First-principles data

Task: estimate the DFT-PBEsol result for Co2 Ge4 Nb3 (C2/m) (remark: without LO-TO splitting).
Answer: highest-frequency Γ mode without LO–TO splitting 335 cm-1

Task: estimate the mBEEF result for ordered SnS$_{0.75}$Te$_{0.25}$ (Amm2) (under biaxial strain of +1.6% in the (100) plane, other dimensions fixed).
Answer: E$_{strain}$ 2.682 meV per atom and half-trace of the in-plane stress tensor (compression negative) 1.021 GPa

Task: estimate the BLYP result for Al5 Nb1 Ti6 (P2/m) (pressure: 16 GPa).
Answer: DOS within ~0.4 eV of E$_F$ 0.762 states/eV per atom

Q: What does BLYP give for Ag1 Cu3 Ga3 (I4mm)?
A: The DOS within ~0.2 eV of E$_F$ is 0.259 states/eV per atom.